Computed values

| Compound | Symmetry | Theory | Remark | Energy of formation [eV per atom] |
|---|---|---|---|---|
| YIr₄Ga₆ | I-42m, tetragonal | MS0 | doubtful: it includes the strain energy of another functional's geometry | -0.53 |
| Mg3Y3Hg3TlIn2 | Imm2 | DFT-LDA | doubtful: it includes the strain energy of another functional's geometry | -0.50 |
| Sr₂Zn₂In₃Ga₃ | C2, monoclinic | DFT-LDA | doubtful: it includes the strain energy of another functional's geometry | -0.37 |
| HfZrS₂Se₂ | Cm, monoclinic | r²SCAN+D3(BJ) | - | -1.72 |
| Rb₂AuCl | R-3m, rhombohedral | r²SCAN | - | -1.23 |
| Hf₃Zr₆Ti₃Fe₂Se₄ | P31m, trigonal | mBEEF | doubtful: it includes the strain energy of another functional's geometry | -0.59 |
| Y₂PTe | R3m, rhombohedral | MACE-MPA-0 (machine-learned potential) | - | -1.57 |
| Ti₂Te₃Se₃ | Pm, monoclinic | rev-vdW-DF2 | - | -0.68 |
| Na₃Cu₃P₂Se₄S₄ | P1, triclinic | LAK | doubtful: it includes the strain energy of another functional's geometry | -0.65 |
| RuIr | P-6m2 | HSE | doubtful: it includes the strain energy of another functional's geometry | 0.01 |
| WRh3 | Pm-3m | r²SCAN | - | -0.23 |
| Mg₅Cu₄Zn | P4/mmm, tetragonal | MACE-MPA-0 (machine-learned potential) | - | -0.09 |
| Rb₂NiBr₅ | I4mm, tetragonal | MACE-MPA-0 (machine-learned potential) | - | -1.20 |
| BaCa₄TeSe₄ | C2/m, monoclinic | HSE | - | -2.12 |
| MnFeCo₃PtNi₂ | P2/m, monoclinic | AM05 | doubtful: it includes the strain energy of another functional's geometry | -0.01 |
| Na5AuBrCl3 | Cm | r²SCAN | - | -1.65 |
| Pd2AsTe | P21/c | OFR2 | doubtful: it includes the strain energy of another functional's geometry | -0.33 |
| Rb₂NaRhCl₆ | P-3m1, trigonal | GGA-PBEsol | - | -1.50 |
| TaNb2W8 | C2/m | N12 | doubtful: it includes the strain energy of another functional's geometry | -0.07 |
| Co₄IrPtCu₄Al₆ | Fmm2, orthorhombic | r²SCAN | doubtful: it includes the strain energy of another functional's geometry | -0.34 |
| Zr₄CN₃ | P-3m1, trigonal | DFT-LDA | doubtful: it includes the strain energy of another functional's geometry | -1.83 |
| BaCuO₂ | P3₁21, trigonal | r²SCAN | - | -1.76 |
| Sr₂IrZn | R3m, rhombohedral | vdW-DF | doubtful: it includes the strain energy of another functional's geometry | -0.39 |
| Ce2Pt2In | P4/mbm | GGA-PBEsol | - | -0.95 |